Calculated properties

At the r2SCAN meta-GGA level, CuGa$_{3}$Mg$_{3}$ (space group C2/m) shows a C11 of 120 GPa, a C12 of 38.0 GPa, a C13 of 47.5 GPa, a C22 of 103 GPa, a C23 of 42.1 GPa and a C33 of 99.0 GPa.
According to r2SCAN meta-GGA, Sc2HfNbN4 (space group P2/m) has a C46 of 26.6 GPa.
According to r2SCAN meta-GGA, As$_{2}$H$_{2}$KO$_{8}$Sc (space group C2/c) has a C46 of 2.4 GPa.
According to r2SCAN meta-GGA, Ge$_{2}$O$_{5}$Sr (space group Cmce) has a C44 of 35.3 GPa, a C55 of 43.4 GPa and a C66 of 85.2 GPa.
At the r²SCAN+rVV10 level, Cl$_{2}$N$_{3}$S$_{2}$V (space group P$\bar{1}$) shows a C45 of 0.1 GPa, a C46 of -1.8 GPa and a C56 of -0.1 GPa.
At the r2SCAN meta-GGA level, CoNiScSn (space group F$\bar{4}$3m) shows a C11 of 206 GPa, a C12 of 97.4 GPa and a C44 of 98.5 GPa.
According to r²SCAN+U, Al$_{3}$FeO$_{8}$Zn$_{2}$ (space group R$\bar{3}$m) has a C11 of 354 GPa, a C12 of 127 GPa, a C13 of 118 GPa, a C33 of 398 GPa, a C44 of 86.6 GPa and a C14 of 32.1 GPa.
At the r2SCAN meta-GGA level, Ag$_{5}$Ga$_{2}$In$_{2}$ (space group C2/m) shows a C44 of 12.8 GPa, a C55 of 29.4 GPa, a C66 of 15.4 GPa, a C15 of -20.3 GPa, a C25 of -7.0 GPa and a C35 of -14.1 GPa.
At the r²SCAN+rVV10 level, ClF$_{6}$O$_{2}$Ru (space group P2/c) shows a C11 of 58.8 GPa, a C12 of 10.2 GPa, a C13 of 6.5 GPa, a C22 of 38.8 GPa, a C23 of 12.3 GPa and a C33 of 25.1 GPa.
At the r²SCAN+rVV10 level, Bi$_{2}$La$_{6}$Se$_{3}$Te (space group C2/m) shows a C11 of 151 GPa, a C12 of 19.2 GPa, a C13 of 24.6 GPa, a C22 of 109 GPa, a C23 of 65.4 GPa and a C33 of 103 GPa.
According to r²SCAN+U, Mg$_{30}$NiO$_{32}$Zn (space group P4/mmm) has a C11 of 311 GPa, a C12 of 98.1 GPa, a C13 of 98.0 GPa, a C33 of 311 GPa, a C44 of 152 GPa and a C66 of 152 GPa.
At the r2SCAN meta-GGA level, ScNb3C4 (space group Cmmm) shows a C11 of 532 GPa, a C12 of 120 GPa, a C13 of 170 GPa, a C22 of 603 GPa, a C23 of 114 GPa and a C33 of 545 GPa.